DFT results

- trigonal Cd5HgSe3Te3 [P3m1, #156]: Stillinger-Weber (force field) single-crystal elastic constant C44 20.66 GPa, VRH Poisson's ratio 0.294, polycrystalline P-wave velocity 3.527 km s⁻¹, transverse acoustic velocity vT in polycrystalline form 1.906 km s⁻¹, ΘD (elastic) 202.1 K
- monoclinic TaWMo2S8 [Cm, #8]: DFT-LDA near-Fermi-level density of states (DOS, window half-width ≈ 0.4 eV) 0.271 states/eV per atom
- tetragonal Ir5CuAl4 [P4/mmm, #123]: DFT-LDA (remark: doubtful: it includes the strain energy of another functional's geometry) ΔHf -0.8 eV per atom
- orthorhombic CaMg3La2Ir4 [C222, #21]: SCAN calculated Eg 0.0 eV
- tetragonal Ca2Ir4ZnGa3 [P-4m2, #115]: r2SCAN meta-GGA bulk modulus B 131 GPa
- NaLaTi2O6 [P4/mmm]: MACE-MPA-0 (machine-learned potential) single-crystal elastic constant C44 86.47 GPa, VRH Poisson's ratio 0.284, polycrystalline P-wave velocity 8.029 km s⁻¹, transverse acoustic velocity vT in polycrystalline form 4.411 km s⁻¹, ΘD (elastic) 640.1 K
- cubic Rb2LiPF6 [Fm-3m, #225]: rVV10 ΔHf -2.6 eV per atom
- tetragonal CdBe2HgSe4 [I-42m, #121]: DD-RSH-CAM calculated smallest direct gap 2.175 eV
- hexagonal Mn3N [P6322, #182], ε_biax = +1.6% in the (10-10) plane: HLE17 near-Fermi-level density of states (DOS, window half-width ≈ 0.2 eV) 0.795 states/eV per atom, spin polarization around the Fermi energy -42.90 %, largest on-site spin moment 3.508 μ_B
- orthorhombic chromium disulfide [Fmm2, #42]: vdW-DF-cx calculated smallest direct gap 0.998 eV
- monoclinic potassium tetrachloroplumbate(II) [C2/m, #12]: r2SCAN meta-GGA electron effective mass m* 0.79 m₀
- rhombohedral CoAgAl5 [R3m, #160], in the unit cell of CoCuAl5: r2SCAN meta-GGA calculated Eg 0.0 eV
- monoclinic CuZnP2O7 [C2, #5]: DFT (PBEsol) net magnetization 0.1 μB per atom
- tetragonal Au5Cu3 [I4mm, #107], P = 8 GPa: r2SCAN meta-GGA calculated Eg 0.0 eV
- trigonal LiHf2Cl6 [P-31m, #162], P = 1 GPa: HISS near-Fermi-level density of states (DOS, window half-width ≈ 0.2 eV) 0.531 states/eV per atom
- C54 titanium digermanide: DFT (PBEsol) calculated Eg 0.0 eV [measured: band gap 0 eV (metallic, no gap)]